| formula | space group | system | theory | remark | net spin magnetic moment per cell [μ_B] | largest on-site spin moment [μ_B] |
|---|---|---|---|---|---|---|
| 4H-ZnS | P63mc | Pt substituting for Zn (site 1 of 2), 1 in 16 | r2SCAN | doubtful: the moment doesn't fit the electron count, so bands are partly filled on this k-mesh | 1.778 | 0.779 |